First-principles data

glassy LaAlO3, reaction La-O + NH3 → La-NH2 + H-O of one molecule with one La-O bond, at one 2.79 Å bond picked for a low transition state, with the attacked La bonded to 6 O, and the leaving O to 4 La at angles of 87°, 127° and 130° to the bond, at the transition state by r²SCAN+rVV10 (remark: a learned potential made the glass; other bonds change too; the attacked bond doesn't fully break) → net atomic charge on the attacked La (Bader) 2.12 e, leaving O Bader charge -1.37 e, QTAIM charge of the molecule's N atom -1.54 e, Bader charge of the transferred hydrogen 0.57 e
MgCl2(10-14), reaction Mg(OCH3)2* → Mg vacancy + Mg(OCH3)2(g) at a top Mg atom (originally bonded to 5 Cl), 1.56 nm² cell by RPBE//r²SCAN+rVV10 (remark: not checked against measurements) → desorption energy of the etching product 2.86 eV
a-ZrO2 on a-SiO2, Si atom (bonded to 4 O at 1.57 to 1.62 Å; 5.8 Å into the amorphous SiO2 from the interface) in a stack by PBEsol ΔSCF on HSE06 geometries (remark: atoms' shifts narrowly missed their lab check; one small model of the interface; the frozen core made Si's shifts 12% too large in test molecules) → Si 2p BE shift (reference: mean peak position inside the amorphous SiO2 film) -0.18 eV, initial-state shift ΔE_B of the Si 2p level relative to its mean in the interior of the amorphous SiO2 -0.20 eV, final-state part of the Si 2p CLS (vs. a-SiO2 interior mean) 0.02 eV
α-cristobalite SiO2(101) with 4.9 single silanols per nm², Al atom (in C6H19AlHfN3O2; bonded to 2 O, and to 2 O of the surface) of the adsorbed product of the step Al-O-H* + Hf(NMe2)4 → Al-O-Hf(NMe2)3* + HNMe2 (earlier: AlMe3 monomer binds at O-H and loses Me as CH4, then H2O replaces the grafted group's Me with OH, releasing CH4 (twice)), coverage 0.61 per nm² by r²SCAN on r²SCAN+rVV10 geometries (remark: the product may have lower forms) → ground-state partial charge on Al from Bader analysis 2.49 e, Bader charge of Al with the core hole (hole charge included) 2.98 e, adsorbate Bader electron gain in the core-hole state (overstates charge transfer) 0.24